Compound	System	Functional	Remark	Minimum energy thermochemically required for the reaction at 0 K [eV]
gas-phase dissociative electron attachment e⁻ + Si(OMe)3(OCH2CF3) → Si(OMe)3⁻ + OCH2CF3	-	r2SCAN-D4//ωB97X-D3(BJ)	not checked against measurements	3.85
gas-phase dissociative ionization e⁻ + MoCp2H2 → MoCpH2⁺ (rearranged) + Cp + 2 e⁻	-	B2GP-PLYP-D3(BJ)//ωB97X-D3(BJ)	not checked against measurements	12.04
the gas-phase dissociative ionization e⁻ + Ni(O)H → NiH⁺ + O + 2 e⁻	-	CCSD(T)//ωB97X-D3(BJ)	not checked against measurements; a ground state's spin is unsure	11.58
the gas-phase dissociative electron attachment e⁻ + GaHEt → GaEt + H⁻	-	B2GP-PLYP-D3(BJ)//ωB97X-D3(BJ)	not checked against measurements	1.09
gas-phase dissociative electron attachment e⁻ + NHiPr → NiPr⁻ + H	parent molecule: isopropylaminyl radical	r2SCAN-D4//ωB97X-D3(BJ)	not checked against measurements	3.23
the gas-phase dissociative ionization e⁻ + Ru(CO)(NH3) → Ru(CO)⁺ + NH3 + 2 e⁻	-	CCSD(T)//ωB97X-D3(BJ)	not checked against measurements	8.80
the gas-phase ion-pair formation e⁻ + Zn(NHMe) → Zn⁺ + NHMe⁻ + e⁻	-	CCSD(T)//ωB97X-D3(BJ)	not checked against measurements	9.68
gas-phase dissociative ionization e⁻ + SnH(OMe) → SnH + OCH3⁺ (rearranged) + 2 e⁻	-	PBE0-D3(BJ)//ωB97X-D3(BJ)	not checked against measurements	10.47
the gas-phase dissociative ionization e⁻ + AuCl3 → AuCl2 + Cl⁺ + 2 e⁻	-	B2GP-PLYP-D3(BJ)//ωB97X-D3(BJ)	not checked against measurements	14.17
electron-impact cracking of AlCl2(OCH2CF3) gas to AlCl2⁺ + OCH2CF3 + 2e⁻	-	ωB97M-V//ωB97X-D3(BJ)	not checked against measurements	12.82
gas-phase dissociative ionization e⁻ + GeMe(OH)3 → GeMe(OH)2 + OH⁺ + 2 e⁻	-	r2SCAN-D4//ωB97X-D3(BJ)	not checked against measurements	17.35
dissociative attachment process e + RhClBr → Cl + RhBr⁻ in the gas phase	-	CCSD(T)//ωB97X-D3(BJ)	not checked against measurements; spin-contaminated	1.44
the gas-phase dissociative electron attachment e⁻ + ZrCl2(OiPr) → ZrCl(OiPr) + Cl⁻	-	r2SCAN-D4//ωB97X-D3(BJ)	not checked against measurements; a ground state's spin is unsure	1.83
the gas-phase dissociative electron attachment e⁻ + SiH2(NCMe) → SiH(NCMe) + H⁻	NCMe: acetonitrile	CCSD(T)//ωB97X-D3(BJ)	not checked against measurements	2.44
NC4H8⁻ + GeCl3 fragmentation channel in DEA to gaseous GeCl3(NC4H8)	ligand: pyrrolidino	ωB97M-V//ωB97X-D3(BJ)	not checked against measurements	2.53
gas-phase ion-pair formation e⁻ + SiF3(NHtBu) → SiF3⁻ + NHtBu⁺ (rearranged) + e⁻	-	PBE0-D3(BJ)//ωB97X-D3(BJ)	not checked against measurements	7.33
gas-phase dissociative ionization e⁻ + NiPr2 → NiPr⁺ (rearranged) + iPr + 2 e⁻	parent molecule: diisopropylaminyl radical	r2SCAN-D4//ωB97X-D3(BJ)	not checked against measurements	9.16
the gas-phase dissociative electron attachment e⁻ + NF2Br → NF2⁻ + Br	-	r2SCAN-D4//ωB97X-D3(BJ)	not checked against measurements	0.21
gas-phase dissociative electron attachment e⁻ + ScCl2(SMe) → ScCl(SMe)⁻ + Cl	-	r2SCAN-D4//ωB97X-D3(BJ)	not checked against measurements	4.13
gas-phase ion-pair formation e⁻ + Rh(MeCp)(cod) → Rh(cod)⁺ + MeCp⁻ + e⁻	cod: 1,5-cyclooctadiene	r2SCAN-D4//ωB97X-D3(BJ)	not checked against measurements	8.24
gas-phase dissociative electron attachment e⁻ + W(iPr)F5 → W(iPr)F4 + F⁻	-	B2GP-PLYP-D3(BJ)//ωB97X-D3(BJ)	not checked against measurements	0.94
gas-phase ion-pair formation e⁻ + MoO2(Me-amd)2 → MoO2(Me-amd)⁺ + Me-amd⁻ + e⁻	Me-amd: N,N'-dimethylacetamidinato	B2GP-PLYP-D3(BJ)//ωB97X-D3(BJ)	not checked against measurements	8.50
gas-phase dissociative ionization e⁻ + GaMe(SiMe3) → Ga(SiMe3) + CH3⁺ + 2 e⁻	-	CCSD(T)//ωB97X-D3(BJ)	not checked against measurements	11.58
NH3⁺ + BCl3 + 2e⁻ fragmentation channel of gas-phase BCl3(NH3) under electron impact	-	r2SCAN-D4//ωB97X-D3(BJ)	not checked against measurements	10.89